r²SCAN-L run on Zn2Ru4NbGe (P4/mmm) finished: density of states N(E) averaged over approximately E_F ± 0.2 eV = 0.789 states/eV per atom
PET-OMAD-S (machine-learned potential) run on AgV4GaC2 (P-6m2) finished: minimum optical phonon frequency ω_min at the Γ point (imaginary modes negative) = 66.14 1/cm
r²SCAN run on Mg2Zn3O5 (I4/mmm), +3% biaxial strain in the (001) plane finished: strain energy = 13.30 meV atom⁻¹, mean in-plane stress σ_∥ (positive = tensile) = 6.958 GPa
PET-OMat-S (machine-learned potential) run on CoAl (cobalt aluminide) (P213) finished: E_form = -0.42 eV/atom [expt.: CoAl (ξ): formation enthalpy -110 kJ/mol, or -0.572 eV/atom]
LDA run on Al2GaAs3 (Immm) finished: cell volume per atom = 18.0 Å3/atom
optPBE-vdW run on RuIrNiAl3 (P3m1), on the lattice of RuCoNiAl3 finished: density of states N(E) averaged over approximately E_F ± 0.2 eV = 0.439 states/eV per atom
BLYP run on SrLa2O4 (Fd-3m) finished: calculated bandgap = 3.97 eV
r²SCAN run on Ta6O (C2/m), external pressure of 10 GPa (remark: without LO-TO splitting) finished: highest-frequency Γ mode without LO–TO splitting = 685 1/cm
TPSS run on ordered Ta0.5Nb1.5Se (P4mm), under biaxial strain of +3% in the (001) plane finished: calculated bandgap = 0.00 eV
GGA-PBEsol run on MgRb2CsBr5 (Immm) finished: elastic Debye temperature θ_D = 143.6 K
PET-OMAD-S (machine-learned potential) run on InMg2Sr (F-43m) finished: E_form = -0.21 eV/atom
GGA-PBEsol run on NaYSSe (R3m) finished: mass density = 3.940 g/cm³, avg. NN distance r_NN = 2.808 Å, a-axis length = 4.009 Å, c-axis length = 20.25 Å, average nearest-neighbor distance at the 6-coordinate Na site = 2.951 Å
r²SCAN run on Cu2HgSnS3Te (Cm) finished: mass density = 5.949 g/cm³, avg. NN distance r_NN = 2.397 Å, a-axis length = 8.133 Å, b = 8.128 Å, c-axis length = 6.917 Å, β (conventional cell) = 125.1 degrees
DD-r²SCANH run on SnPb2Ba3S6 (C2) finished: calculated direct band gap = 2.902 eV
r²SCAN run on In3Ga5P2As6 (R3m), +1.6% biaxial strain in the (0001) plane finished: a-axis length = 4.149 Å, c-axis length = 79.85 Å, mass density = 5.040 g/cm³, avg. NN distance r_NN = 2.480 Å, d_min(In–first shell) = 2.558 Å, longest In–X distance (X = first-shell neighbor) = 2.641 Å
r²SCAN run on ordered Mg0.5Zn0.5Te (I-42d), under biaxial strain of -0.5% in the (110) plane finished: minimum optical phonon frequency ω_min at the Γ point (imaginary modes negative) = 56.88 1/cm
r²SCAN+D3(BJ) run on PtNO2F6 (Cmmm), at 3 GPa finished: density of states N(E) averaged over approximately E_F ± 0.2 eV = 0.521 states/eV per atom, spin polarization ratio near the Fermi energy = -93.65 %, maximum local spin moment = 0.412 μB
HSE run on LaTeF (P4/nmm) finished: calculated bandgap = 1.34 eV
HSE run on Hf2Si (I4/mcm), +2% uniaxial strain along [110], other dimensions held finished: calculated bandgap = 0.00 eV
PET-OMAD-S+D3(BJ) (machine-learned potential) run on GaTlLi2S4 (I-4) finished: minimum optical phonon frequency ω_min at the Γ point (imaginary modes negative) = 72.02 1/cm
HSE run on GaIrLaCa (Amm2) finished: minimum optical phonon frequency ω_min at the Γ point (imaginary modes negative) = 82.23 1/cm
MN12-SX run on cubic Laves phase Cr2Ta, ε_[111] = +1%, uniaxial finished: density of states N(E) averaged over approximately E_F ± 0.2 eV = 0.484 states/eV per atom
r²SCAN+rVV10 run on CuCo2Ni3 (P-3m1) finished: E_form = 0.10 eV/atom
r²SCAN run on ordered Mo0.5W0.5Si2 (Cmmm) (remark: without LO-TO splitting) finished: highest-frequency Γ mode without LO–TO splitting = 446 1/cm
MACE-MPA-0 (machine-learned potential) run on GaCoSr (P4/nmm) finished: cell volume per atom = 23.9 Å3/atom
MS-B86bl run on hexagonal Pd2Ge, under biaxial strain of -1% in the (0001) plane finished: cell volume per atom = 14.7 Å3/atom
r²SCAN+D3(BJ) run on ordered GaAs0.8Sb0.2 (Imm2) finished: directional harmonic mean hole mass ⟨1/m_h*⟩⁻¹ = 0.116 m_0
SevenNet-l3i5 (machine-learned potential) run on Al2InLuO6 (P-3m1) (remark: without LO-TO splitting) finished: highest-frequency Γ mode without LO–TO splitting = 746 1/cm
r²SCAN+D3(BJ) run on SrCaI3Br (C2/m) finished: directional harmonic mean hole mass ⟨1/m_h*⟩⁻¹ = 0.917 m_0, highest zone-center phonon frequency of the computed cell = 198.2 1/cm, energy of mixing ΔE_mix (reference states: SrCaI4 and SrCaBr4, both in space group P2/m) = 2.525 meV atom⁻¹
GGA-PBEsol run on Au2K2SeS3 (Amm2) finished: cell volume per atom = 24.9 Å3/atom
HSE run on Ga2BaH2 (P-3m1) finished: density of states N(E) averaged over approximately E_F ± 0.2 eV = 0.029 states/eV per atom
RPA@r²SCAN run on cubic CrBaO3 (remark: not the ground state) finished: E_form = -2.52 eV/atom